Relaxed structures from a DFT study of interstitial Na at the 90° Shockley partial in Ge (Fd-3m)

They can include metastable forms and reference structures, such as a clean host or a free molecule. Learned potentials proposed many of the starting structures, and made any amorphous part.

The defect in the dipole's cell (Ge576Na), relaxed in r2SCAN:
577
Lattice="19.6782 -19.7375 0.0104 21.9969 19.7375 -0.0297 0 0 16.0607" pbc="T T T"
Ge 20.51 -16.855 0.017
Ge 22.79 -16.016 0.014
Ge 15.74 -13.563 0.016
Ge 22.697 -13.559 0.011
Ge 18.057 -12.736 0.017
Ge 24.976 -12.692 0.008
Ge 11.011 -10.285 0.014
Ge 18.02 -10.27 0.012
Ge 24.948 -10.25 0.005
Ge 20.341 -9.454 0.01
Ge 20.365 -6.993 0.01
Ge 27.269 -6.993 -0.003
Ge 15.729 -6.157 0.003
Ge 22.688 -6.175 0.007
Ge 29.579 -6.193 0.018
Ge 8.612 -6.141 0.005
Ge 15.828 -3.688 0.002
Ge 22.778 -3.717 0.007
Ge 29.616 -3.744 0.032
Ge 3.83 -2.876 0.016
Ge 18.199 -2.879 0.003
Ge 25.109 -2.912 0.001
Ge 18.511 -0.427 0.007
Ge 1.134 0.416 0.032
Ge 35.542 2.821 0.013
Ge 7.673 2.919 -0.007
Ge 21.143 2.87 -0.003
Ge 14.356 3.019 0.013
Ge 23.488 3.706 -0.004
Ge 30.625 3.669 0.046
Ge 37.842 3.709 0.001
Ge 16.658 3.764 0
Ge 16.721 6.2 0.003
Ge 23.606 6.167 -0.006
Ge 30.648 6.155 0.01
Ge 33.014 6.947 -0.009
Ge 19.026 7.005 -0.005
Ge 25.946 6.98 -0.003
Ge 25.981 9.449 -0.007
Ge 12.16 9.456 -0.014
Ge 19.049 9.452 -0.002
Ge 14.46 10.251 0.022
Ge 21.351 10.281 -0.011
Ge 28.314 10.267 0.004
Ge 21.318 12.738 -0.012
Ge 28.29 12.744 -0.011
Ge 16.728 13.494 -0.016
Ge 23.621 13.565 -0.016
Ge 23.526 16.025 -0.016
Ge 18.906 16.832 -0.015
Ge 3.499 -0.412 0.08
Ge 7.95 0.451 0.068
Ge 14.437 12.683 0.057
Ge 31.937 -2.993 0.155
Ge 13.922 0.642 0.271
Ge 32.593 -0.677 0.705
Ge 11.602 0.65 1.3
Ge 34.869 -0.648 1.746
Ge 11.042 3.002 1.837
Ge 12.197 -6.08 1.943
Ge 12.231 -3.576 1.87
Ge 8.717 7.068 1.936
Ge 17.057 -16.854 2.028
Ge 19.349 -16.013 2.027
Ge 19.238 -13.556 2.021
Ge 26.125 -13.525 1.999
Ge 14.511 -12.789 2.022
Ge 21.539 -12.731 2.017
Ge 14.504 -10.294 2.011
Ge 21.502 -10.275 2.014
Ge 28.377 -10.249 1.983
Ge 16.841 -9.461 2.022
Ge 30.691 -9.496 2.001
Ge 9.84 -9.432 2.025
Ge 23.805 -9.442 2.015
Ge 30.684 -7.078 2.011
Ge 16.871 -6.982 2.023
Ge 23.828 -6.992 2.013
Ge 9.844 -6.923 2.008
Ge 19.215 -6.171 2.02
Ge 26.139 -6.177 2.006
Ge 5.034 -3.686 2.03
Ge 19.316 -3.705 2.023
Ge 26.226 -3.725 2.011
Ge 35.236 -3.045 2.016
Ge 21.663 -2.879 2.015
Ge 28.538 -2.921 2.045
Ge 7.354 -2.825 2.039
Ge 14.674 -2.815 1.988
Ge 28.782 -0.461 1.967
Ge 21.932 -0.423 1.999
Ge 17.486 0.424 2.038
Ge 24.291 0.416 1.969
Ge 39.383 0.421 1.995
Ge 4.268 2.887 2.014
Ge 17.715 2.881 2.012
Ge 24.637 2.866 1.995
Ge 34.183 3.537 2.005
Ge 20.036 3.706 2.009
Ge 27.028 3.661 2.012
Ge 6.511 3.77 1.979
Ge 13.271 3.898 1.994
Ge 27.122 6.14 1.997
Ge 34.168 6.059 1.997
Ge 20.145 6.162 2.003
Ge 13.299 6.303 2.008
Ge 29.483 6.936 2.05
Ge 15.608 7.033 2.011
Ge 22.463 6.996 2.002
Ge 29.506 9.439 2.011
Ge 15.613 9.46 2.024
Ge 22.499 9.458 2
Ge 17.906 10.275 2.007
Ge 24.82 10.283 1.999
Ge 17.871 12.717 2.008
Ge 24.796 12.749 1.996
Ge 20.156 13.553 1.998
Ge 27.116 13.583 1.998
Ge 20.058 16.003 1.993
Ge 22.335 16.846 1.991
Ge 22.028 19.309 2.004
Ge 32.974 -6.291 2.106
Ge 15.174 -0.385 2.081
Ge 4.673 0.437 2.086
Ge 31.72 2.767 2.117
Ge 32.963 -3.868 2.167
Ge 7.086 -0.354 2.193
Ge 31.134 0.323 2.449
Ge 11.741 -0.357 3.602
Ge 11.128 -2.763 3.907
Ge 38.191 -0.441 3.943
Ge 27.657 0.387 3.948
Ge 35.783 0.359 3.852
Ge 9.887 3.855 3.859
Ge 9.873 6.278 3.92
Ge 20.519 -16.85 4.034
Ge 22.796 -16.009 4.032
Ge 15.732 -13.581 4.024
Ge 22.692 -13.559 4.025
Ge 18.051 -12.749 4.027
Ge 24.979 -12.728 4.018
Ge 11.007 -10.301 4.027
Ge 18.022 -10.282 4.024
Ge 24.938 -10.285 4.017
Ge 20.343 -9.461 4.022
Ge 27.231 -9.468 3.999
Ge 13.335 -9.428 4.011
Ge 20.372 -6.999 4.02
Ge 27.231 -7.042 4.012
Ge 13.349 -6.923 3.984
Ge 29.541 -6.311 4.014
Ge 22.692 -6.17 4.02
Ge 8.681 -6.054 4.027
Ge 15.71 -6.13 4.028
Ge 29.567 -3.906 4.03
Ge 22.792 -3.713 4.015
Ge 15.782 -3.649 4.034
Ge 8.67 -3.533 4.018
Ge 3.801 -2.885 4.028
Ge 18.175 -2.865 4.032
Ge 25.114 -2.89 4.013
Ge 3.481 -0.421 4.035
Ge 25.344 -0.434 3.987
Ge 1.156 0.426 4.013
Ge 20.853 0.416 4.043
Ge 28.161 2.815 4.039
Ge 35.497 2.829 3.986
Ge 14.293 2.909 3.977
Ge 21.156 2.87 4.014
Ge 7.623 3.017 4.013
Ge 16.604 3.713 4.015
Ge 23.502 3.702 4.008
Ge 37.819 3.688 3.994
Ge 16.699 6.165 4.017
Ge 23.618 6.169 4.004
Ge 33.001 6.928 4.014
Ge 19.008 6.983 4.01
Ge 25.961 6.986 4.004
Ge 12.16 7.071 4.013
Ge 19.039 9.433 4.009
Ge 12.153 9.49 4.021
Ge 26.001 9.464 4.001
Ge 14.467 10.241 4.041
Ge 21.34 10.27 4.009
Ge 28.338 10.3 4.012
Ge 21.309 12.727 4.006
Ge 28.338 12.795 4
Ge 16.724 13.513 4.027
Ge 23.61 13.554 4.002
Ge 23.506 16.011 3.998
Ge 18.907 16.844 4.001
Ge 36.345 -3.784 4.052
Ge 18.486 -0.412 4.089
Ge 14.032 0.448 4.059
Ge 30.649 6.081 4.078
Ge 14.452 12.661 4.08
Ge 31.8 -3.019 4.188
Ge 30.604 3.575 4.153
Ge 8.052 0.629 4.296
Ge 31.228 -0.677 4.757
Ge 10.361 0.641 5.337
Ge 28.9 -0.649 5.76
Ge 39.36 0.411 5.948
Ge 10.922 2.982 5.867
Ge 17.024 -16.863 6.037
Ge 19.326 -16.027 6.039
Ge 19.226 -13.567 6.038
Ge 26.124 -13.51 6.039
Ge 14.556 -12.741 6.032
Ge 21.53 -12.742 6.035
Ge 14.527 -10.263 6.016
Ge 21.492 -10.285 6.033
Ge 28.384 -10.259 6.001
Ge 23.795 -9.459 6.024
Ge 30.683 -9.463 6.037
Ge 9.837 -9.442 6.036
Ge 16.86 -9.447 6.028
Ge 16.888 -6.977 6.024
Ge 23.812 -7.012 6.028
Ge 30.678 -7.043 6.047
Ge 9.843 -6.936 6.03
Ge 19.229 -6.168 6.027
Ge 26.118 -6.209 6.02
Ge 12.19 -6.089 6.008
Ge 26.175 -3.773 6.024
Ge 5.018 -3.707 6.023
Ge 19.336 -3.707 6.025
Ge 12.217 -3.587 5.98
Ge 28.479 -3.029 6.012
Ge 21.683 -2.876 6.026
Ge 35.174 -2.928 6.031
Ge 7.319 -2.822 6.015
Ge 34.896 -0.462 5.96
Ge 21.98 -0.425 6.033
Ge 24.315 0.422 6.016
Ge 4.274 2.9 6.028
Ge 17.7 2.873 6.026
Ge 24.632 2.874 6.02
Ge 13.231 3.743 5.994
Ge 20.031 3.698 6.018
Ge 27.003 3.689 6.024
Ge 34.319 3.666 6.03
Ge 6.523 3.793 6.041
Ge 34.233 6.143 6.017
Ge 13.267 6.188 6.004
Ge 20.142 6.159 6.017
Ge 27.111 6.158 6.019
Ge 8.732 7.046 5.955
Ge 15.573 6.989 6.026
Ge 22.465 6.985 6.014
Ge 15.595 9.428 6.045
Ge 22.499 9.447 6.012
Ge 29.499 9.453 6.024
Ge 17.897 10.243 6.019
Ge 24.82 10.268 6.011
Ge 17.874 12.684 6.018
Ge 24.792 12.735 6.005
Ge 20.151 13.554 6.012
Ge 27.108 13.565 6.006
Ge 20.062 16.012 6.011
Ge 22.342 16.852 6.007
Ge 22.046 19.319 5.983
Ge 32.978 -6.273 6.092
Ge 14.627 -2.815 6.067
Ge 6.807 -0.384 6.125
Ge 4.506 0.433 6.065
Ge 17.309 0.429 6.096
Ge 31.994 2.8 6.138
Ge 29.466 6.964 6.05
Ge 32.956 -3.851 6.15
Ge 14.886 -0.347 6.2
Ge 32.623 0.392 6.445
Ge 10.227 -0.389 7.614
Ge 10.849 -2.8 7.912
Ge 27.938 0.347 7.86
Ge 36.044 0.381 7.929
Ge 9.889 3.842 7.908
Ge 20.511 -16.855 8.046
Ge 22.791 -16.016 8.044
Ge 15.738 -13.564 8.046
Ge 22.697 -13.559 8.041
Ge 18.055 -12.735 8.047
Ge 24.975 -12.693 8.038
Ge 11.009 -10.294 8.045
Ge 18.021 -10.269 8.042
Ge 24.947 -10.251 8.035
Ge 13.345 -9.452 8.025
Ge 20.343 -9.45 8.04
Ge 27.248 -9.435 8.01
Ge 13.375 -6.964 7.999
Ge 20.371 -6.988 8.04
Ge 27.266 -6.996 8.027
Ge 15.729 -6.158 8.033
Ge 22.695 -6.165 8.037
Ge 29.574 -6.195 8.049
Ge 8.612 -6.142 8.035
Ge 36.326 -3.801 8.014
Ge 8.527 -3.665 8.024
Ge 15.829 -3.689 8.032
Ge 22.799 -3.704 8.037
Ge 3.831 -2.875 8.046
Ge 18.2 -2.879 8.033
Ge 25.13 -2.879 8.029
Ge 18.515 -0.427 8.036
Ge 25.512 -0.435 7.962
Ge 38.348 -0.437 7.987
Ge 20.849 0.418 8.017
Ge 28.209 2.814 7.987
Ge 35.531 2.819 8.037
Ge 7.674 2.918 8.023
Ge 21.149 2.869 8.027
Ge 14.354 3.019 8.043
Ge 23.495 3.702 8.027
Ge 37.832 3.708 8.029
Ge 16.656 3.765 8.03
Ge 30.652 6.09 8.041
Ge 16.72 6.201 8.033
Ge 23.609 6.164 8.025
Ge 9.865 6.263 7.964
Ge 33 6.937 8.021
Ge 12.164 7.036 8.007
Ge 19.025 7.004 8.025
Ge 25.95 6.977 8.028
Ge 25.983 9.446 8.023
Ge 12.159 9.456 8.016
Ge 19.049 9.451 8.028
Ge 21.351 10.281 8.02
Ge 28.315 10.263 8.034
Ge 21.318 12.738 8.017
Ge 28.291 12.741 8.019
Ge 16.722 13.502 8.014
Ge 23.621 13.565 8.014
Ge 23.527 16.025 8.014
Ge 18.897 16.833 8.015
Ge 29.609 -3.75 8.06
Ge 3.502 -0.412 8.109
Ge 1.138 0.417 8.06
Ge 7.951 0.451 8.098
Ge 30.62 3.587 8.069
Ge 14.458 10.252 8.053
Ge 14.434 12.684 8.09
Ge 31.919 -2.985 8.188
Ge 13.919 0.642 8.301
Ge 32.482 -0.644 8.723
Ge 11.601 0.65 9.33
Ge 34.797 -0.636 9.754
Ge 12.231 -3.576 9.9
Ge 11.041 3.002 9.868
Ge 26.125 -13.526 10.029
Ge 21.54 -12.731 10.047
Ge 14.504 -10.294 10.041
Ge 21.502 -10.275 10.044
Ge 28.376 -10.249 10.013
Ge 30.69 -9.497 10.032
Ge 23.805 -9.441 10.045
Ge 30.682 -7.079 10.04
Ge 23.83 -6.99 10.043
Ge 9.844 -6.925 10.038
Ge 19.217 -6.17 10.049
Ge 26.139 -6.173 10.036
Ge 12.196 -6.08 9.972
Ge 26.229 -3.721 10.037
Ge 35.221 -3.025 10.041
Ge 21.669 -2.876 10.04
Ge 14.673 -2.815 10.017
Ge 28.806 -0.458 9.991
Ge 21.955 -0.421 10.018
Ge 24.325 0.408 9.965
Ge 39.384 0.421 10.011
Ge 4.268 2.887 10.044
Ge 17.715 2.881 10.041
Ge 24.653 2.859 10.021
Ge 34.177 3.535 10.032
Ge 27.048 3.649 10.017
Ge 20.036 3.705 10.036
Ge 6.511 3.77 10.009
Ge 13.27 3.898 10.025
Ge 27.128 6.131 10.023
Ge 34.166 6.057 10.023
Ge 20.145 6.162 10.032
Ge 13.298 6.303 10.039
Ge 15.608 7.033 10.042
Ge 22.464 6.996 10.03
Ge 8.716 7.067 9.967
Ge 29.508 9.431 10.038
Ge 22.5 9.457 10.029
Ge 17.906 10.276 10.035
Ge 24.82 10.282 10.027
Ge 17.871 12.718 10.032
Ge 24.797 12.749 10.025
Ge 20.156 13.553 10.027
Ge 27.116 13.583 10.026
Ge 20.058 16.003 10.018
Ge 22.335 16.847 10.019
Ge 22.029 19.309 10.028
Ge 17.057 -16.854 10.051
Ge 19.348 -16.013 10.055
Ge 19.238 -13.556 10.05
Ge 14.509 -12.79 10.052
Ge 16.841 -9.461 10.052
Ge 9.839 -9.434 10.053
Ge 16.873 -6.982 10.052
Ge 32.969 -6.284 10.135
Ge 5.034 -3.686 10.059
Ge 19.321 -3.703 10.051
Ge 28.54 -2.917 10.075
Ge 7.355 -2.825 10.069
Ge 15.173 -0.385 10.109
Ge 4.675 0.437 10.115
Ge 17.485 0.425 10.064
Ge 31.717 2.763 10.139
Ge 29.49 6.927 10.063
Ge 15.612 9.46 10.054
Ge 32.954 -3.86 10.195
Ge 7.087 -0.354 10.223
Ge 31.094 0.359 10.454
Ge 11.741 -0.357 11.633
Ge 35.795 0.357 11.837
Ge 11.128 -2.763 11.937
Ge 27.64 0.391 11.948
Ge 9.887 3.855 11.89
Ge 24.979 -12.728 12.048
Ge 24.938 -10.285 12.047
Ge 27.231 -9.468 12.029
Ge 13.336 -9.426 12.04
Ge 27.231 -7.041 12.042
Ge 13.35 -6.922 12.013
Ge 29.542 -6.313 12.045
Ge 22.691 -6.17 12.049
Ge 22.792 -3.713 12.043
Ge 8.67 -3.533 12.048
Ge 25.113 -2.89 12.039
Ge 25.332 -0.434 12.009
Ge 38.201 -0.441 11.959
Ge 1.156 0.426 12.038
Ge 35.507 2.826 12.003
Ge 14.293 2.908 12.007
Ge 21.156 2.87 12.039
Ge 7.622 3.017 12.043
Ge 16.604 3.712 12.044
Ge 23.503 3.701 12.025
Ge 37.825 3.688 12.021
Ge 16.699 6.165 12.047
Ge 23.618 6.168 12.031
Ge 9.873 6.278 11.95
Ge 33.003 6.93 12.039
Ge 19.008 6.983 12.038
Ge 25.961 6.985 12.024
Ge 12.16 7.071 12.043
Ge 19.039 9.433 12.037
Ge 26.001 9.464 12.028
Ge 21.34 10.27 12.038
Ge 28.338 10.301 12.035
Ge 21.309 12.727 12.034
Ge 28.337 12.796 12.028
Ge 23.61 13.554 12.031
Ge 23.506 16.011 12.026
Ge 18.91 16.844 12.026
Ge 20.518 -16.85 12.062
Ge 22.796 -16.009 12.062
Ge 15.733 -13.581 12.052
Ge 22.692 -13.559 12.055
Ge 18.052 -12.748 12.056
Ge 11.008 -10.298 12.055
Ge 18.022 -10.282 12.053
Ge 20.343 -9.461 12.052
Ge 20.372 -6.999 12.05
Ge 8.681 -6.054 12.056
Ge 15.711 -6.129 12.057
Ge 29.569 -3.908 12.056
Ge 36.347 -3.786 12.064
Ge 15.783 -3.648 12.063
Ge 3.801 -2.885 12.057
Ge 18.176 -2.864 12.059
Ge 3.481 -0.421 12.063
Ge 18.487 -0.412 12.112
Ge 14.033 0.448 12.089
Ge 20.855 0.416 12.056
Ge 28.164 2.817 12.062
Ge 30.649 6.09 12.102
Ge 12.153 9.489 12.051
Ge 14.467 10.241 12.07
Ge 14.452 12.662 12.105
Ge 16.725 13.512 12.05
Ge 31.796 -3.004 12.218
Ge 30.611 3.586 12.171
Ge 8.052 0.629 12.327
Ge 31.236 -0.647 12.767
Ge 10.361 0.64 13.368
Ge 28.836 -0.666 13.769
Ge 10.922 2.982 13.897
Ge 14.53 -10.258 14.045
Ge 28.385 -10.258 14.032
Ge 12.191 -6.088 14.037
Ge 12.218 -3.586 14.01
Ge 28.475 -3.048 14.042
Ge 7.318 -2.821 14.045
Ge 35.002 -0.489 13.969
Ge 24.281 0.43 14.023
Ge 39.365 0.412 13.97
Ge 24.618 2.88 14.046
Ge 13.232 3.742 14.025
Ge 20.031 3.698 14.045
Ge 26.987 3.698 14.033
Ge 13.267 6.188 14.034
Ge 20.142 6.159 14.046
Ge 27.104 6.166 14.045
Ge 34.241 6.155 14.043
Ge 8.732 7.047 13.986
Ge 22.465 6.985 14.041
Ge 22.499 9.447 14.042
Ge 17.898 10.242 14.047
Ge 24.82 10.268 14.039
Ge 17.875 12.683 14.044
Ge 24.791 12.735 14.035
Ge 20.152 13.553 14.041
Ge 27.108 13.565 14.035
Ge 20.064 16.011 14.038
Ge 22.344 16.851 14.036
Ge 22.05 19.319 14.01
Ge 17.027 -16.863 14.065
Ge 19.329 -16.027 14.069
Ge 19.226 -13.567 14.068
Ge 26.124 -13.51 14.07
Ge 14.563 -12.735 14.061
Ge 21.53 -12.743 14.065
Ge 21.49 -10.286 14.063
Ge 23.794 -9.461 14.055
Ge 30.685 -9.463 14.068
Ge 9.838 -9.439 14.064
Ge 16.862 -9.445 14.058
Ge 16.887 -6.976 14.053
Ge 23.809 -7.015 14.058
Ge 30.682 -7.042 14.076
Ge 9.843 -6.934 14.06
Ge 32.982 -6.272 14.119
Ge 19.228 -6.168 14.057
Ge 26.115 -6.213 14.051
Ge 26.167 -3.778 14.051
Ge 5.017 -3.708 14.053
Ge 19.332 -3.708 14.054
Ge 35.19 -2.955 14.057
Ge 21.678 -2.879 14.052
Ge 14.628 -2.814 14.096
Ge 21.957 -0.425 14.057
Ge 4.503 0.433 14.096
Ge 17.313 0.429 14.123
Ge 32.037 2.838 14.146
Ge 4.273 2.9 14.058
Ge 17.7 2.873 14.054
Ge 34.36 3.68 14.057
Ge 6.522 3.793 14.072
Ge 15.574 6.988 14.056
Ge 29.457 6.978 14.064
Ge 15.596 9.427 14.074
Ge 29.496 9.464 14.052
Ge 32.959 -3.85 14.17
Ge 6.805 -0.384 14.155
Ge 14.889 -0.347 14.229
Ge 32.758 0.376 14.405
Ge 10.227 -0.388 15.644
Na 30.408 0.857 15.726
Ge 10.849 -2.8 15.943
Ge 27.75 0.325 15.912
Ge 9.89 3.842 15.938
Ge 27.25 -9.433 16.04
Ge 13.376 -6.961 16.03
Ge 36.339 -3.811 16.045
Ge 25.379 -0.464 16.002
Ge 38.374 -0.437 16.019
Ge 20.843 0.419 16.049
Ge 36.077 0.386 15.965
Ge 28.146 2.84 16.023
Ge 9.865 6.263 15.994
Ge 12.164 7.036 16.037
Ge 13.348 -9.448 16.056
Ge 8.527 -3.664 16.054
